{"compound": "Au3 Cu1 Sn4", "space_group": "P2/m", "system": "-2.4% biaxial strain parallel to (010)", "method": "PW91", "density of states within about 0.2 eV of the Fermi level [states/eV per atom]": 0.326}
{"compound": "rock-salt germanium monotelluride", "method": "PBE", "calculated smallest direct gap [eV]": 0.298}
{"compound": "Ta1 W6", "space_group": "C2/m", "method": "r²SCAN+SOC", "remark": "doubtful: the k-mesh, or the interpolation on it, may be too coarse", "density of states within about 0.2 eV of the Fermi level [states/eV per atom]": 0.347}
{"compound": "Zr3CN2", "space_group": "I4/mmm", "method": "MACE-MPA-0 (machine-learned potential)", "remark": "without LO-TO splitting", "highest zone-center phonon frequency [cm⁻¹]": 518}